{"formula": "YPd2O4", "sg": "#88", "case": "r²SCAN geometry", "xc": "HSE06", "ballistic conductance per unit area across the (001) plane [×10¹⁵ S/m²]": 0.0198, "ballistic conductance per unit area across the (100) plane [×10¹⁵ S/m²]": 0.283, "ballistic conductance per unit area across the (110) plane [×10¹⁵ S/m²]": 0.372, "ballistic conductance per unit area across the (101) plane [×10¹⁵ S/m²]": 0.246, "ballistic conductance per unit area across the (111) plane [×10¹⁵ S/m²]": 0.345}
{"formula": "an isolated pair of neutral Al and La atoms", "case": "lowest electronic state found, relative to the separate atoms", "xc": "scalar-relativistic PBE0", "remark": "not checked against measurements", "interaction energy at a separation of 0.6 Å [eV]": 777.3, "interaction energy at a separation of 0.7 Å [eV]": 468.3, "interaction energy at a separation of 0.8 Å [eV]": 292.5, "interaction energy at a separation of 0.9 Å [eV]": 193.3, "interaction energy at a separation of 1 Å [eV]": 134.6, "interaction energy at a separation of 1.1 Å [eV]": 96.05}
{"formula": "Cl-covered CoAl(110) surface with Al/Co termination (atomic Cl adlayer)", "case": "A = 0.91 nm²", "xc": "r2SCAN+rVV10//rev-vdW-DF2", "remark": "not checked against measurements; at best metastable in rev-vdW-DF2; the energy of spin polarization is rev-vdW-DF2's; the slab's lower magnetic state isn't used", "adlayer formation energy per adsorbate at 13.2/nm², with gas-phase Cl2 as the reference state [eV]": -1.57}
{"formula": "the reaction CH3CCHCCH3* → CH3CCHCCH2* + H* on Al/Rh-terminated RhAl(110)", "xc": "RPBE//rev-vdW-DF2", "intrinsic activation energy of the surface step, from the adsorbed reactant [eV]": 0.79}
{"formula": "one N atom replacing one O atom in amorphous In-Ga-Zn oxide (In:Ga:Zn atomic ratio 1:2:1)", "case": "O site with Ga–O = 1.86 Å and In–O = 2.06, 2.16 Å before defect formation", "xc": "HSE06 (relaxed in HSE06)", "remark": "a learned potential made the glass; not checked against measurements, and a related check on crystals missed; one site in one model; may include the glass's own relaxation", "effective two-electron correlation energy (U_eff) [eV]": 0.31}
{"formula": "bare C54-TiSi2(001) vs. a-HfO2 (6.7 OH/nm²)", "case": "initial uptake of tetrakis(dimethylamido)hafnium after the inhibitor butanethiol (100 Pa; a layer with a one-molecule gap in each cell wherever it stays), gas-phase precursor at a pressure of 10 Pa", "xc": "transition-state theory on optB88-vdW//r2SCAN+rVV10 (no better than guessing on published processes)", "remark": "r2SCAN+rVV10 missed its lab check on sticking probabilities; first steps on ideal surfaces, not a film's selectivity; one patch of a glass that a learned potential made; the slab has a lower form; this approach missed its lab check on selectivity; uptake on HfO2 is rough; uptake on TiSi2(001) is rough", "log10(rate on TiSi2(001) / rate on HfO2) at 150 °C": -26.0, "log10(rate on TiSi2(001) / rate on HfO2) at 250 °C": -23.1, "log10(rate on TiSi2(001) / rate on HfO2) at 350 °C": -20.7}
{"formula": "(0001)-oriented 4H-SiC in which every outermost silicon atom carries one hydrogen atom", "case": "etch step (*C)3SiH + I(g) → (*C)3Si• + HI(g) (I• taking H), in-plane cell area of 0.98 nm²", "xc": "r2SCAN+rVV10", "remark": "not checked against measurements; on the hexagonally stacked one of this polytype's two terraces; without the halogen atom's spin-orbit coupling", "adsorption energy E_ads before reaction (negative = exothermic) [eV]": -0.39, "energy of reaction for infinitely separated reactants and products [eV]": 0.52}
{"formula": "nitrogen vacancy near the Al2O3/GaN(0001) interface", "case": "d = 1.5 Å from interface 1 into GaN, (0001) Ga-face of GaN abutting Al2O3, NN: 4 Ga", "xc": "HSE06", "remark": "one site in one model; a metastable level; this method missed its lab check", "ε_vert(0→-1) − E_VBM(GaN) [eV]": 3.59, "Franck-Condon shift in the final state of the 0 → -1 charge transition [eV]": 0.85, "ε_vert(-1→0) − E_VBM(GaN) [eV]": 1.87, "Franck-Condon shift in the final state of the -1 → 0 charge transition [eV]": 0.87, "configuration coordinate displacement ΔQ for the 0/-1 transition [amu^½ Å]": 3.2}
{"formula": "electron-attachment-induced cleavage of vapor-phase CClI3 into neutral CClI2 and the atomic iodine anion", "xc": "B2GP-PLYP-D3(BJ)//ωB97X-D3(BJ)", "remark": "not checked against measurements", "0 K thermochemical threshold energy [eV]": -1.27}
{"formula": "dinickel silicide (Ni2Si)", "sg": "#62", "case": "interstitial Ni, (Ni-Ni)_Ni dumbbell interstitial, ~⟨001⟩ orientation", "xc": "r2SCAN + dilute-defect thermodynamics with r2SCAN vibrations", "remark": "not checked against measurements", "base-10 logarithm of the equilibrium number of defects per lattice site at 400 °C in the stoichiometric compound": -22.0, "log10 of the equilibrium defect concentration per lattice site at 400 °C with 0.2 at.% excess Ni": -20.5, "log10 of the equilibrium defect concentration per lattice site at 400 °C with 0.2 at.% excess Si": -26.3}
{"formula": "HfZrO4", "sg": "Pc", "case": "C on O's site next to a vacancy of O, polar orthorhombic phase, Hf and Zr in alternate (001) planes, charge -1, spin 1/2, on the O site with 1 Hf and 2 Zr at a mean 2.11 Å and the O site with 2 Hf and 2 Zr at a mean 2.19 Å, about C1 symmetry, nucleus: O with 2 Zr at 2.13 to 2.18 Å and 2 Hf at 2.13 to 2.28 Å, 2.18 Å from the atom with the most spin", "xc": "r2SCAN on HSE06 geometries", "remark": "this charge is never the stable one", "oxygen-17 quadrupole coupling constant (QCC) [MHz]": -1.21, "∫(ρ↑ − ρ↓) dV over the atom's Voronoi cell [electrons]": 0.017}
{"formula": "alpha-quartz silicon(IV) oxide", "case": "C substituting for O paired with C substituting for O, charge +1, spin 1/2, about C1 symmetry, nucleus: Si with 3 O at 1.60 to 1.61 Å and 1 C at 1.87 Å, 1.87 Å from the atom with the most spin", "xc": "r2SCAN on HSE06 geometries", "remark": "this charge is never the stable one", "∫(ρ↑ − ρ↓) dV over the atom's Voronoi cell [electrons]": 0.027}
{"formula": "isolated neutral Re–Pt atom pair", "case": "in the lowest electronic state located", "xc": "scalar-relativistic r2SCAN", "relative energy E_rel of the second-lowest vs. the lowest electronic configuration found at 0.45 Å [eV]": 0.15, "relative energy E_rel of the second-lowest vs. the lowest electronic configuration found at 0.6 Å [eV]": 0.62, "relative energy E_rel of the second-lowest vs. the lowest electronic configuration found at 0.7 Å [eV]": 0.29, "relative energy E_rel of the second-lowest vs. the lowest electronic configuration found at 0.8 Å [eV]": 0.76, "relative energy E_rel of the second-lowest vs. the lowest electronic configuration found at 0.9 Å [eV]": 0.80, "relative energy E_rel of the second-lowest vs. the lowest electronic configuration found at 1 Å [eV]": 0.59}
{"formula": "gas-phase reaction Sn(OH) → Sn + OH", "xc": "a collision-limit estimate on r2SCAN-D4//PBE0-D3(BJ)", "remark": "not checked against measurements; spin-orbit coupling is treated only roughly", "upper-limit estimate of log10(k∞ / s⁻¹) at T = 200 °C": -23.3, "upper-limit estimate of log10(k∞ / s⁻¹) at T = 300 °C": -16.7, "upper-limit estimate of log10(k∞ / s⁻¹) at T = 400 °C": -12.0}
{"formula": "Ta2C", "sg": "P-3m1", "case": "Si on C's site, rich limits set by the pure elements or spontaneous vacancies, ignoring other compounds", "xc": "PBEsol on r2SCAN geometries", "remark": "not checked against measurements", "dissolution energy of Si from bulk Si (Ta-rich) [eV]": 1.98, "dissolution energy of Si from bulk Si (C-rich) [eV]": 3.98}
{"formula": "ruthenium monoaluminide (RuAl)", "sg": "#221", "case": "Ga substituting for Ru at the unstable stacking fault for [001] slip on the (110) plane", "xc": "r²SCAN", "remark": "this method probably overstates the magnetism", "net atomic charge of Ga from Bader analysis, site nearest the fault plane [e]": -0.45, "dNN(Ga), site closest to fault plane [Å]": 2.637, "Bader charge on Ga in the bulk-like region far from the fault [e]": -0.48, "Ga nearest-neighbour distance far from the fault plane [Å]": 2.71}